The band of the symmetric Si-Cl stretch of Cl bonded to Si (one mode per cell) at the reacting site after the step SiH2Cl2(g) → SiHCl2* + H* (at the two atoms of one dimer (bare Ge and bare Ge)) on silicon (001) (clean, 2x1 reconstruction) (2.4 nm² per periodic cell) was studied in rev-vdW-DF2 (remark: the product may have lower forms), where its ω_harm equals 497 1/cm. C on Al's site in alpha-Al2O3 [R-3c] (charge +3, C1 but nearly C3 symmetry, local vibrational mode: the highest of 3) was studied in HSE06 at r²SCAN's lattice (remark: its lab check passed, but had no case like this), where its harmonic vibrational wavenumber equals 1450 1/cm. Within r²SCAN+rVV10, the band of the Si-O stretch of OH bonded to Si (mixed with the bend of OH bonded to Si; the higher in wavenumber of 2 such; one mode per cell) at the reacting site before the step O-H* + O-SiH3* → (O)2SiH2* + H2 (earlier: SiH3(NiPr2) binds at O-H and loses NiPr2 as HNiPr2) on amorphous SiO2 with 4.1 OH per nm² (1.5 nm² cell) (remark: such values missed their lab check in r2SCAN+rVV10; one small patch, and a learned potential made the glass) is found to have an ω_harm of 987 1/cm. Within r²SCAN+rVV10, the band of the symmetric Si-Cl stretch of Cl bonded to Si (mixed with the Si-Si stretch of SiH bonded to two Cl and Si; one mode per cell) at the reacting site after the step SiH2Cl2(g) → SiHCl2* + H* (at the two atoms of one dimer (bare Si and bare Si)) on clean Si0.25Ge0.75(001)-2×1 (2.5 nm² per periodic cell) (remark: the product may have lower forms) is found to have an ω_harm of 534 1/cm. The band of the Si-H stretch of SiH bonded to Cl and two Ge (one mode per cell) at the reacting site before the step Cl* + H* → HCl(g) (with both atoms from the first of two neighbouring top atoms that aren't dimerised (SiH-Cl and SiH-H); each site atom also has an outer H) on otherwise H-covered Ge(001)-2×1, with its top layer of Si (2.6 nm² per periodic cell) was studied in rev-vdW-DF2, where its ω_harm equals 2067 1/cm. Ti on Zr's site next to interstitial O in monoclinic ZrO2 [P21/c] (charge +2, C1 symmetry, local vibrational mode: the only one) was studied in r2SCAN meta-GGA (remark: its lab check passed, but had no case like this), where its harmonic vibrational wavenumber equals 859 1/cm and its harmonic wavenumber after ¹⁶O → ¹⁸O isotopic substitution of the defect's oxygen equals 835 1/cm. Within ωB97X-D3(BJ), gaseous IrHF (name: fluorohydridoiridium) (remark: a ground state's spin is unsure) is found to have a harmonic wavenumber of normal mode 1 of 3 in order of increasing frequency of 510 1/cm, a harmonic wavenumber of normal mode 2 of 3 in order of increasing frequency of 657 1/cm and a harmonic wavenumber of normal mode 3 of 3 in order of increasing frequency of 2404 1/cm. Within rev-vdW-DF2, the band of the antisymmetric Si-C stretch of CH3 bonded to Si (mixed with the rock of CH3 bonded to Si; one mode per cell) at the reacting site after the step SiMe3(NMe2) → SiMe3* + NMe2* on bare AlN(10-10) (0.9 nm² per periodic cell) (remark: the product may have lower forms) is found to have an ω_harm of 686 1/cm. Within RPBE at r²SCAN's lattice, the strontium–carbon complex (SrHf–CO) in monoclinic HfO2 [P21/c] (charge -2, at a 3-fold site of O, C1 symmetry, local vibrational mode: the only one, an asymmetric Hf-C-Hf stretch) (remark: its lab check passed, but had no case like this) is found to have a harmonic vibrational wavenumber of 867 1/cm. The hydrogen–silicon complex (H_i–Si_N) in beta-Si3N4 (charge 0, C1 but nearly Cs symmetry, local vibrational mode: the highest of 2, mainly a stretch of Si-H) was studied in HSE06 at r²SCAN's lattice, where its harmonic vibrational wavenumber equals 2265 1/cm. A phosphorus substitutional on nitrogen (PN) in Ga1 N1 (charge 0, C3v symmetry, local vibrational mode: the highest of 2, 2-fold degenerate, in a phonon gap) was studied in PBEsol at r²SCAN's lattice (remark: its lab check passed, but had no case like this), where its harmonic vibrational wavenumber equals 466 1/cm. Within r²SCAN+rVV10, the band of the bend of SiH bonded to three C (4 modes per cell) at the reacting site before the step H* + H* → H2(g) (at two neighbouring atoms of a step's edge (Si-H and Si-H); with very narrow terraces) on hydrogen-terminated 4H-SiC(000-1) surface with bilayer-high steps (2.6 nm² per periodic cell) (remark: less sure, as it couples to atoms that were held) is found to have an intensity-weighted average harmonic wavenumber of 811 1/cm and a harmonic frequency ω of the deuterated analog (D for H) of 603 1/cm.